- rhombohedral Cu2Ni3 (space group R-3m, rhombohedral): AM05 magnetic moment 0.28 μB per atom
- tetragonal InPt2Er2 (space group P4/mbm, tetragonal): r2SCAN meta-GGA magnetic moment 1.16 μB per atom
- trigonal V2WS2Se4 (space group P3m1, trigonal), shear strain of +3% between the [11-20] and [1-100] directions: N12 magnetic moment 0.14 μB per atom
- SrCaFePbO6 (space group F-43m): LDA (VWN) magnetic moment 0.34 μB per atom
- hexagonal VSe (space group P6_3/mmc, hexagonal), -2.4% equibiaxial strain in (10-10): DFT (PBEsol) (remark: not the ground state) magnetic moment 0.96 μB per atom
- trigonal TiV2S4Se2 (space group P3m1, trigonal), keeping the V2CrS4Se2 lattice: rMS-RPBEl magnetic moment 0.21 μB per atom
- tetragonal InFe2Si (space group P4/mmm, tetragonal), opposite spins on successive (100) layers: DFT (PBEsol) magnetic moment 0.00 μB per atom
- tetragonal VBaO2H (space group P4/mmm, tetragonal): r2SCAN meta-GGA magnetic moment 0.00 μB per atom
- tetragonal Co2YP2 (space group I4/mmm, tetragonal): r2SCAN meta-GGA magnetic moment 0.32 μB per atom
- cubic MnTaVGe (space group F-43m, cubic), keeping the VCrMnGe lattice: PBEsol+SOC magnetic moment 0.00 μB per atom
- monoclinic Sn2FeTi5O (space group Cm, monoclinic): r2SCAN meta-GGA magnetic moment 0.37 μB per atom
- NpS (space group Pm-3m): PBEsol+SOC magnetic moment 2.05 μB per atom
- tetragonal InCoMn2N (space group P4/mmm, tetragonal), -2% equibiaxial strain in (001): HSE06 hybrid DFT magnetic moment 1.52 μB per atom
- trigonal InAl2Fe9 (space group P-3m1, trigonal): HISS magnetic moment 2.14 μB per atom
- MoFe4Au (space group F-43m), -1% biaxial strain in the (001) plane: r2SCAN meta-GGA (remark: doubtful) magnetic moment 1.35 μB per atom
- monoclinic Re2FeBa4O12 (space group C2/m, monoclinic): r2SCAN meta-GGA magnetic moment 0.21 μB per atom
- monoclinic NpSi (space group P2_1/m, monoclinic), (100) in-plane biaxial strain of +4.5%, no out-of-plane cell relaxation: PBEsol+SOC magnetic moment 0.00 μB per atom
- tetragonal Ga3Co2Mn (space group P4/mmm, tetragonal): DFT-LDA magnetic moment 0.36 μB per atom
- orthorhombic Fe7Ti2 (space group Fmmm, orthorhombic): r2SCAN meta-GGA (remark: doubtful) magnetic moment 1.52 μB per atom
- tetragonal Fe2Ni5Mn (space group I4/mmm, tetragonal), (001) in-plane biaxial strain of -3%, no out-of-plane cell relaxation: r2SCAN meta-GGA magnetic moment 1.51 μB per atom
- monoclinic Mn5Ge2 (space group C2/c, monoclinic): DFT (PBEsol) (remark: doubtful) magnetic moment 0.16 μB per atom; vs experiment: Mn5Ge2 (κ, low-temperature phase): saturation moment per atom = 0.14 μB (100 K, N-type ferrimagnet, compensation point 395 K)
- tetragonal Ga2CuIr2CrTi2 (space group P-4m2, tetragonal): DFT-LDA magnetic moment 0.12 μB per atom
- hexagonal SnMn3 (space group P6_3/mmc, hexagonal): HSE06 hybrid DFT magnetic moment 2.64 μB per atom
- hexagonal Pd2NiCo (space group P-6m2, hexagonal): HSE06 hybrid DFT magnetic moment 0.90 μB per atom
- calcite-type FeBO3 (space group R-3c, rhombohedral), -2% uniaxial strain parallel to [0001]: DFT-LDA magnetic moment 0.00 μB per atom
- orthorhombic VNaF3 (space group Imma, orthorhombic): DFT (PBEsol) magnetic moment 0.60 μB per atom
- LaCoNb2O7Br (space group P4/mmm), +1.5% biaxial strain in the (001) plane, other dimensions held: TASK magnetic moment 0.25 μB per atom
- tetragonal Tl8RhU2 (space group P4/mmm, tetragonal): DFT (PBEsol) magnetic moment 0.40 μB per atom
- V2MoO6 (space group P-31m), +1.2% biaxial strain in the (0001) plane: TM magnetic moment 0.44 μB per atom
- Co5Fe3 (space group Cmmm): WC magnetic moment 2.05 μB per atom
- tetragonal Pd9FeTi2 (space group P4/mmm, tetragonal), shear strain of +1.5% between the [001] and [100] directions: r2SCAN meta-GGA magnetic moment 0.38 μB per atom
- tetragonal TiTe3 (space group P4/mmm, tetragonal), keeping the SnTe3 lattice: r2SCAN meta-GGA (remark: doubtful) magnetic moment 0.46 μB per atom